DFT results

crystal; functional; minimum Ir(ads)-Ir(surf) bond distance [Å]; d_min(C–Ir), adsorbate C to surface Ir [Å]; longest intra-adsorbate C-C bond length [Å]; longest Ir-C bond length in the adsorbate [Å]
Ir(cyclo[CH2CHCHCHCHCH])(EtCp) adsorbed on Ir(211); rev-vdW-DF2; 2.58; 2.15; 1.54; 2.28